When NiRh2Sn2 in P-6m2 is calculated with r²SCAN, the modulus of elasticity in shear is 64 GPa and the Young's modulus is 170 GPa.

We ran GGA-PBE on ScNi2Si2 in I4/mmm and found that its modulus of elasticity in shear is 61 GPa and its Young's modulus is 160 GPa.

We ran r²SCAN+rVV10 on Tl2C15F2 in P1 and found that its modulus of elasticity in shear is 70 GPa and its Young's modulus is 170 GPa.

We ran r²SCAN+U on CrWO3F3 in P1 and found that its modulus of elasticity in shear is 52.4 GPa and its Young's modulus is 102 GPa.

When Cu3Au-type TiIr3 is calculated with GGA-PBE, the modulus of elasticity in shear is 169.5 GPa and the Young's modulus is 427 GPa.

When CrB-type ScGa is calculated with r²SCAN, the modulus of elasticity in shear is 52 GPa and the Young's modulus is 129 GPa.

We ran r²SCAN on SrPtZn2 in Cmcm and found that its modulus of elasticity in shear is 21 GPa and its Young's modulus is 55 GPa.

When ScAlB2 in R3m is calculated with r²SCAN, the modulus of elasticity in shear is 112 GPa and the Young's modulus is 265 GPa.

When CaBe2N2 in Pnma is calculated with r²SCAN, the modulus of elasticity in shear is 67 GPa and the Young's modulus is 158 GPa.

We ran r²SCAN on Cs2MnPdF6 in Fm-3m and found that its modulus of elasticity in shear is 33 GPa and its Young's modulus is 85 GPa.

When EuTaO2N in P4/mmm is calculated with r²SCAN, the modulus of elasticity in shear is 125 GPa and the Young's modulus is 315 GPa.

We ran r²SCAN on TaNi2Be in Fm-3m and found that its modulus of elasticity in shear is 9 GPa and its Young's modulus is 28 GPa.

When BaSrV2O6 in Fm-3m is calculated with r²SCAN, the modulus of elasticity in shear is 110 GPa and the Young's modulus is 277 GPa.

We ran r²SCAN on LaV2Si2C in P4/mmm and found that its modulus of elasticity in shear is 109 GPa and its Young's modulus is 260 GPa.

When Lu2HgS4 in Fd-3m is calculated with r²SCAN, the modulus of elasticity in shear is 25 GPa and the Young's modulus is 67 GPa.

We ran r²SCAN on Ru2TaIn in Fm-3m and found that its modulus of elasticity in shear is 124 GPa and its Young's modulus is 319 GPa.

When ThOsIrSi2 in P4/nmm is calculated with r²SCAN, the modulus of elasticity in shear is 75 GPa and the Young's modulus is 200 GPa.

When Hf3Ni3Sb4 in Amm2 is calculated with r²SCAN+rVV10, the modulus of elasticity in shear is 59 GPa and the Young's modulus is 148 GPa.

When YCr2Si2C in P4/mmm (spin-unpolarized) is calculated with r²SCAN, the modulus of elasticity in shear is 112 GPa and the Young's modulus is 279 GPa.

We ran r²SCAN on EuBe2N2 in I4/mcm and found that its modulus of elasticity in shear is 76.5 GPa and its Young's modulus is 189 GPa.

When CaAuGa in Pnma is calculated with r²SCAN, the modulus of elasticity in shear is 29.6 GPa and the Young's modulus is 78 GPa.

We ran r²SCAN on ferroelectric RbH2PO4 in Fdd2 and found that its modulus of elasticity in shear is 13 GPa and its Young's modulus is 35 GPa.

We ran r²SCAN+rVV10 on Rb2V2O5 in C2/m and found that its modulus of elasticity in shear is 37 GPa and its Young's modulus is 93 GPa.

We ran r²SCAN on HfHg in Pm-3m and found that its modulus of elasticity in shear is 41 GPa and its Young's modulus is 112 GPa.

When SnNbS2 in P6_3/mmc is calculated with r²SCAN, the modulus of elasticity in shear is 32 GPa and the Young's modulus is 85 GPa.

We ran r²SCAN on Zr4CoNi in I422 and found that its modulus of elasticity in shear is 23.9 GPa and its Young's modulus is 67 GPa.

When PdIrSe2 in P4_2/m is calculated with r²SCAN, the modulus of elasticity in shear is 31 GPa and the Young's modulus is 84 GPa.

When ZrRuSi in P-62m is calculated with r²SCAN, the modulus of elasticity in shear is 107.8 GPa and the Young's modulus is 275 GPa.

We ran r²SCAN+rVV10 on BaPtC2 in P4/nmm and found that its modulus of elasticity in shear is 26 GPa and its Young's modulus is 69 GPa.

When Ti5Nb2B12 in Immm is calculated with r²SCAN, the modulus of elasticity in shear is 247.7 GPa and the Young's modulus is 566 GPa.

When rock salt HfN in Fm-3m is calculated with r²SCAN, the modulus of elasticity in shear is 164 GPa and the Young's modulus is 413 GPa. When it is measured, the shear modulus is 141 GPa (isotropic average) and the Young's modulus is 498 GPa (rock salt, orientation average from single-crystal elastic constants).

We ran r²SCAN on ordered YMg1.5Zn1.5 in R3m and found that its modulus of elasticity in shear is 36 GPa and its Young's modulus is 90 GPa. Experimentally, YMg1.5Zn1.5 (W phase, Fm-3m) has a Young's modulus of 56 GPa (phase within cast Mg-Zn-Y-Mn alloy, 5 mN load, nanoindentation).